Computed values

According to r2SCAN+rVV10, Zr3PTe3 in P2_1/m, monoclinic has a Zr–P nearest-neighbor distance of 2.56 Å and a Zr–Te nearest-neighbor distance of 2.87 Å.

According to DFT (r2SCAN), KRb2Cs3F6 in C2/m, monoclinic has a K–F nearest-neighbor distance of 2.74 Å, a Rb–F nearest-neighbor distance of 2.83 Å and a Cs–F nearest-neighbor distance of 2.95 Å.

According to DFT (r2SCAN), AlRhV6 in Pm-3, cubic has a V–V nearest-neighbor distance of 2.36 Å, a V–Rh nearest-neighbor distance of 2.65 Å and a V–Al nearest-neighbor distance of 2.66 Å.

At the DFT (r2SCAN) level, IrHf6Sb2 in P-62m, hexagonal shows a Hf–Ir nearest-neighbor distance of 2.65 Å and a Hf–Sb nearest-neighbor distance of 2.97 Å.

According to DFT (r2SCAN), ZrCuNaSeS2 in Cmcm, orthorhombic has a Cu–S nearest-neighbor distance of 2.26 Å, a Cu–Se nearest-neighbor distance of 2.43 Å, a Zr–S nearest-neighbor distance of 2.58 Å and a Na–S nearest-neighbor distance of 3.00 Å.

At the DFT (r2SCAN) level, AgIrSr4 in C2/c, monoclinic shows a Sr–Ir nearest-neighbor distance of 3.07 Å and a Sr–Ag nearest-neighbor distance of 3.30 Å.

At the r2SCAN+rVV10 level, Na6CdBr6Cl2 in Fm-3m shows a Cd–Br nearest-neighbor distance of 2.79 Å and a Na–Cl nearest-neighbor distance of 2.89 Å.

According to DFT (r2SCAN), HfMgLi2Se4 in P2/m, monoclinic has a Hf–Se nearest-neighbor distance of 2.66 Å, a Mg–Se nearest-neighbor distance of 2.71 Å and a Li–Se nearest-neighbor distance of 2.72 Å.

At the r2SCAN+rVV10 level, Rb6O2Se in C2/m, monoclinic shows a Rb–O nearest-neighbor distance of 2.64 Å and a Rb–Se nearest-neighbor distance of 3.39 Å.

According to r2SCAN+rVV10, C7H8AgN3O4 in P-1, triclinic has an O–H nearest-neighbor distance of 1.00 Å, a C–H nearest-neighbor distance of 1.08 Å, an O–N nearest-neighbor distance of 1.24 Å, a C–N nearest-neighbor distance of 1.29 Å, a C–C nearest-neighbor distance of 1.39 Å and an Ag–N nearest-neighbor distance of 2.18 Å.

At the DFT (r2SCAN) level, RuCoCaAs2 in I-4m2, tetragonal shows a Co–As nearest-neighbor distance of 2.36 Å, a Ru–As nearest-neighbor distance of 2.36 Å and a Ca–As nearest-neighbor distance of 3.19 Å.

According to DFT (r2SCAN), AgCu4Tb in F-43m, cubic has a Cu–Cu nearest-neighbor distance of 2.48 Å, a Cu–Ag nearest-neighbor distance of 2.93 Å and a Tb–Cu nearest-neighbor distance of 2.94 Å.